DFT results

- Mg2Ge3O8 (P4332, no. 212): DFT-r2SCAN hole self-trapping energy 0.897 eV, depth of the self-trapped hole's level 2.23 eV
- MgBe2Te3 (Cc, no. 9): DFT-r2SCAN density 4.52 g/cm³, energy above competing phases 45 meV/atom, cohesive energy 3.31 eV/atom